DFT results

orthorhombic TaNbAsP [Pmm2]
functional: DFT (r2SCAN)
DOS within ~0.2 eV of EF: 0.093 states/eV per atom

orthorhombic W-Mo-Ir-Cu compound WMoIrCu [Pmmm]
functional: PBEsol+SOC
DOS within ~0.2 eV of EF: 0.887 states/eV per atom

AgGaAl5 [P4/mmm]
functional: DFT (r2SCAN)
remark: doubtful
DOS within ~0.2 eV of EF: 0.366 states/eV per atom

L1₂-ordered Pt₃Ag, uniaxial [001] strain of +1.6%, laterally clamped
functional: hybrid DFT (HSE06)
remark: doubtful
DOS within ~0.2 eV of EF: 0.652 states/eV per atom

orthorhombic Re-Rh compound ReRh₂ [Cmcm], ε_biax = +2% in the (010) plane
functional: r2SCAN+SOC
DOS within ~0.2 eV of EF: 0.651 states/eV per atom
strain energy per atom: 21.68 meV per atom
mean in-plane stress σ∥ (positive = tensile): 11.97 GPa

Sc2In2S [R-3m]
functional: HISS
DOS within ~0.2 eV of EF: 0.469 states/eV per atom

hexagonal zirconium hafnium boride (ZrHf₂B₆) [P6/mmm]
functional: hybrid DFT (HSE06)
DOS within ~0.2 eV of EF: 0.083 states/eV per atom

orthorhombic ordered MoGe₀.₅Si₁.₅ [Pmm2], fixed Ti₂GeSi₃ cell
functional: LDA (VWN)
DOS within ~0.2 eV of EF: 0.354 states/eV per atom